First-principles data

amorphous HfO₂ slab bearing 6.7 OH per square nanometer of surface, band of the O-H stretch of hydrogen-bonded OH bonded to two Hf (one mode per cell) at the reacting site before the step O-H* + O-HfCl3* → (O)2HfCl2* + HCl (earlier: HfCl4 binds at O-H and loses Cl as HCl), lateral cell size 1.2 nm²
functional: r2SCAN+rVV10
remark: one small patch, and a learned potential made the glass
average length of the stretching bonds: 1.028 Å
longitudinal interatomic force constant (Cartesian IFC) of the bond: 22.9 eV/Å²
HB length (H...O): 1.45 Å

quartz (SiO₂) (P3₂21), complex formed by a missing silicon atom and the hydrogen interstitial, net spin moment of 1 μB for the 0 charge state and 0 μB for the -1, metastable (not ground-state) structure at 0 and -1
functional: DD-r2SCAN
remark: such barriers missed their lab check, and real ones can be far lower
Eb (Marcus), electron capture, q = 0: 2.38 eV
Marcus barrier height for hole trapping at the defect with charge -1: 1.47 eV

bare Si(111)-2×2 with adatoms, band of the scissor of AsH2 bonded to Si (one mode per cell) at the reacting site after the step AsH3(g) → AsH2* + H* (at an adatom and the nearest rest atom (bare Si and bare Si)), lateral cell size 1.5 nm²
functional: rev-vdW-DF2
remark: the product may have lower forms
harmonic wavenumber: 942 1/cm

corundum (Al₂O₃), molybdenum atom occupying an aluminum lattice site, charge +1, spin 1, about C1 symmetry, nucleus: Mo with 6 O at 1.94 to 2.05 Å, part of the defect and with the most spin
functional: r2SCAN on HSE06 geometries
net unpaired spin inside the atomic Voronoi polyhedron: 1.560 electrons